First-principles data

| formula | case | method | remark | initial-state ΔBE(Zn 1s) vs. the Zn mean in the defect-free film [eV] | ΔEB(Zn 1s, initial state) with respect to the same site in the defect-free cell [eV] |
|---|---|---|---|---|---|
| amorphous gallium-zinc oxide (1:5 Ga:Zn) | Zn atom (with a share of the trapped electrons; neighbours O at 1.94, 2.10 and 2.14 Å; nearest metal Zn at 2.42 Å; 1.59 Å from the defect) at an O vacancy (charge 0; the missing O was bonded to 1 Ga and 2 Zn; nearest metals Zn at 1.6 Å, Zn at 1.6 Å, Ga at 2.4 Å, Zn at 2.7 Å and Zn at 2.8 Å) | DFT (r2SCAN) | not checked against measurements; a learned potential made the glass; with the core hole its sign may differ | 0.51 | 0.47 |